crystal  system  functional  remark  result
amorphous 3:1:1 indium-gallium-zinc oxide  O atom (bonded to 2 In, 1 Ga and 1 Zn at 1.84 to 2.32 Å), undefected host, quenched structure no. 3  HSE06 on r2SCAN geometries  such values missed their lab check; a learned potential made the glass  quadrupole coupling C_Q of ¹⁷O -2.88 MHz
amorphous 1:1:4 indium-gallium-zinc oxide  O atom (bonded to 4 Zn; 2.95 Å from the defect) at interstitial H (charge -1; as a hydroxyl; nearest metals Zn at 2.5 Å, Zn at 2.5 Å, Zn at 2.5 Å, Zn at 2.6 Å and Zn at 3.1 Å)  HSE06 on r2SCAN geometries  such values missed their lab check; a learned potential made the glass; metals trap two of the electrons, and in HSE06 such forms are almost never as stable as charge +1; the sign means little, as η is near 1  quadrupole coupling C_Q of ¹⁷O 3.42 MHz
low-density a-InGaZnO4 (ρ = 5.53 g/cm³)  O atom (bonded to 3 Ga and 1 Zn; 3.90 Å from the defect) at interstitial H (charge +1; as a hydroxyl; nearest metals Zn at 2.3 Å, Zn at 2.4 Å, In at 2.5 Å, Ga at 2.7 Å and Ga at 3.4 Å)  LAK on r2SCAN geometries  such values missed their lab check; a learned potential made the glass  quadrupole coupling C_Q of ¹⁷O 2.51 MHz
amorphous In-Ga-Zn oxide (In:Ga:Zn = 2:1:1)  O atom (bonded to 1 In, 1 Ga and 1 Zn at 1.85 to 2.11 Å), defect-free, quenched sample 2  r²SCAN  such values missed their lab check; a learned potential made the glass  quadrupole coupling C_Q of ¹⁷O 5.19 MHz; field-gradient asymmetry η 0.47
am-Ga2O3  O atom (bonded to 4 Ga at 1.84 to 2.25 Å), undefected host, quenched structure no. 2  r²SCAN  such values missed their lab check; a learned potential made the glass  quadrupole coupling C_Q of ¹⁷O 4.39 MHz; field-gradient asymmetry η 0.87
amorphous In-Zn-O with In:Zn = 5:1  O atom (bonded to 3 In and 1 Zn at 2.08 to 2.37 Å), undefected host, quenched structure no. 1  LAK on r2SCAN geometries  such values missed their lab check; a learned potential made the glass  quadrupole coupling C_Q of ¹⁷O 1.24 MHz
amorphous In-Zn-O with In:Zn = 1:3  O atom (bonded to 2 In and 1 Zn; 3.83 Å from the defect) at interstitial H (charge -1; as a hydroxyl; nearest metals Zn at 2.0 Å, Zn at 2.2 Å, Zn at 2.6 Å, In at 2.6 Å and Zn at 2.7 Å)  HSE06 on r2SCAN geometries  such values missed their lab check; a learned potential made the glass; it may ionize in a larger cell; metals trap two of the electrons, and in HSE06 such forms are almost never as stable as charge +1; the sign means little, as η is near 1  quadrupole coupling C_Q of ¹⁷O -4.44 MHz
amorphous 5:1:6 indium-gallium-zinc oxide  O atom (of a hydroxyl; neighbours Zn at 2.12 Å (which has 4 O), Zn at 2.18 Å (4 O), In at 2.22 Å (5 O); H at 0.972 Å; 0.97 Å from the defect) at interstitial H (charge +1; as a hydroxyl; nearest metals Zn at 2.5 Å, Zn at 2.6 Å, In at 2.7 Å, In at 3.0 Å and Zn at 3.3 Å)  r²SCAN  such values missed their lab check; a learned potential made the glass  quadrupole coupling C_Q of ¹⁷O -5.94 MHz; field-gradient asymmetry η 0.48